DFT results

DFT-PBEsol predicts that YWC₂(110) [Pnma] (d_slab = 4.3 Å) has a near-Fermi-level density of states (DOS, window half-width ≈ 0.2 eV) of 0.297 states/eV per atom.

DFT-HSE06 gives a neutral Al-on-Ti antisite in Ti2Cu3Al [P63/mmc] (36-atom cell, from the pure elements) (remark: doubtful: it includes the strain energy of another functional's geometry) a formation energy of 0.11 eV.

DFT-r2SCAN predicts that Zr2Sc16As6P9S3 [P1] (far pair) has a unit cell dimension a of 8.464 angstrom, a lattice parameter b of 10.00 angstrom, a c of 10.01 angstrom and a shortest Zr···Zr pair distance d_min of 6.532 angstrom.

r2SCAN+SOC gives a neutral Sr vacancy in SrAu3Ag2 [P6/mmm] (36-atom cell) (remark: doubtful) a near-Fermi-level density of states (DOS, window half-width ≈ 0.4 eV) of 0.325 states/eV per atom.

DFT-HSE06 gives HfTi₅N₆ [P4/mmm] a near-Fermi-level density of states (DOS, window half-width ≈ 0.4 eV) of 0.325 states/eV per atom.

DFT-r2SCAN predicts that the (010) surface of HfSb2 [Pnnm] (11.2 Å film) has an E_vac − EF of 4.94 eV.

PBEsol+DMFT predicts that CsCoF₃(112̄0) [P6₃/mmc] (d_slab = 6.2 Å) has a maximum long-time d-shell magnetic moment in the paramagnetic phase of 2.927 μB and a largest instantaneous d-shell magnetic moment of 2.939 μB.

DFT-r2SCAN predicts that Ti₂MoC₂Si [P3m1] has a near-Fermi-level density of states (DOS, window half-width ≈ 0.4 eV) of 0.392 states/eV per atom.